With mBEEF, we obtain for D03 Mg3Pr (1 1 0) (thickness t = 5.2 Å) a work function of 3.36 eV.
With r2SCAN+SOC, we obtain for Ag4Cu3 (1 1 0) in C2/m (thickness t = 10.9 Å) a work function of 4.26 eV.
With HISS, we obtain for CoNi2Te2 (0 1 0) in Ibam (thickness t = 15.5 Å) a work function of 4.74 eV.
Calculations on the (11-20) surface of Co3Pd3Ni in R3m (6.5 Å film) with DFT-PBEsol yield a work function of 4.63 eV.
With DFT-HSE06, we obtain for LaAu2ZnAl2 (11-20) in P-3m1 (thickness t = 6.6 Å) a work function of 4.03 eV.
With vdW-DF3-opt2, we obtain for YPdAuIn (1 1 0) in F-43m (thickness t = 7.2 Å) a work function of 4.04 eV.
With DFT-PBEsol, we obtain for the (001) surface of MgPd2Ag6 in C2/m (12.0 Å film) a work function of 4.61 eV.
Calculations on delafossite YCuO2 (10-10) in R-3m (thickness t = 6.1 Å) with DFT-r2SCAN yield a work function of 4.50 eV.
With rev-vdW-DF2, we obtain for CaScPt2Al (1 0 0) in I-4m2 (thickness t = 12.5 Å) a work function of 3.48 eV.
With DFT (LDA), we obtain for RuCoAl (0 0 1) in Cmcm (thickness t = 10.6 Å) a work function of 5.03 eV.
Calculations on the (100) surface of CoAg3Cu2 in C2/m (16.4 Å film) with DFT-r2SCAN yield a work function of 4.33 eV.
Calculations on Sc3Co2Si4 (0 1 0) in C2/m (thickness t = 7.8 Å) with DFT-PBEsol yield a work function of 4.30 eV.
Calculations on MgNi6Ga8 (0001) in R-3 (thickness t = 9.6 Å) with DFT-r2SCAN yield a work function of 4.62 eV.
Calculations on Ba3SrPt3 (11-20) in R-3 (thickness t = 9.3 Å) with SG4 yield a work function of 2.28 eV.
Calculations on HfPt2Au (1 1 0) in P4/mmm (thickness t = 7.3 Å) with DFT-PBEsol yield a work function of 4.89 eV.
Calculations on the (100) surface of Ca2Ni in Cmcm (8.3 Å film) with r2SCAN+rVV10 yield a work function of 2.82 eV.